Simulation summary

PBEsol run on CuGePSe (R3m) finished: ΔHf = -0.15 eV/atom
r²SCAN+SOC run on HfThCl8 (I-4m2) finished: ΔHf = -2.22 eV/atom
r²SCAN run on Ta2Pd (Fmmm) finished: ΔHf = -0.23 eV/atom
LAK run on half-Heusler TiPtGe (F-43m) finished: ΔHf = -0.96 eV/atom
PBEsol run on TaNb2WO6 (R3) finished: ΔHf = -2.07 eV/atom
LDA run on W4MoC4 (I4/m) (remark: doubtful: it includes the strain energy of another functional's geometry) finished: ΔHf = 0.05 eV/atom
r²SCAN run on Sc6Ga2O (Fm-3m) finished: ΔHf = -1.05 eV/atom
PBEsol run on VRu (P4/mmm) finished: ΔHf = -0.22 eV/atom
PET-OMat-S (machine-learned potential) run on Nb6MoPt (Pm-3) finished: ΔHf = -0.21 eV/atom
PBEsol run on Cd2HgBeS4 (Pmm2) finished: ΔHf = -0.60 eV/atom
PET-OMat-S (machine-learned potential) run on Fe7Al2 (P-3m1) finished: ΔHf = -0.19 eV/atom
AM05 run on Ca6PdSb2Au3 (Immm) (remark: doubtful: it includes the strain energy of another functional's geometry) finished: ΔHf = -0.78 eV/atom